* Zn₃Y₂ [Cmcm]: r2SCAN average volume per atom 21.4 Å^3/atom
* Hf₂MgCaO₆ [R3̄]: r2SCAN average volume per atom 12.5 Å^3/atom